Computed values

Ag1 Bi1 In1 Ni3 (P-6m2) was studied in GGA-PBEsol, where its formation energy from the elements equals 0.27 eV/atom.

Within HSE06, As1 Co1 Ir1 La1 P1 (C222) is found to have a formation energy from the elements of -0.86 eV/atom.

O4 Pt1 Sn1 (I4_1md) was studied in HSE06, where its formation energy from the elements equals -1.12 eV/atom.

Ga6 Mg1 Zr1 (Cm) was studied in r²SCAN, where its formation energy from the elements equals -0.25 eV/atom.